r2SCAN+U gives CuCrP2O8 [P21/m] a conduction-band effective mass of 7.30 m_0.
r2SCAN+rVV10 gives TcTl2Br6 [Fm-3m] a conduction-band effective mass of 1.50 m_0.